## Ag$_{2}$TeI$_{6}$ in P$\bar{3}$1m
vdW-DF3-opt1 results
lowest optical phonon at the zone centre (negative if imaginary): 13.70 cm⁻¹

## ditantalum silicide in I4/mcm
HSE06 hybrid DFT results
calculated band gap: 0.00 eV
observed: band gap = 0 eV (metallic, no gap)